Simulation summary

Task: estimate the r²SCAN-D4//ωB97X-D3(BJ) result for gaseous CF2=CH (name: 2,2-difluorovinyl radical) (remark: a ground state's spin is unsure).
Answer: IE_ad 10.04 eV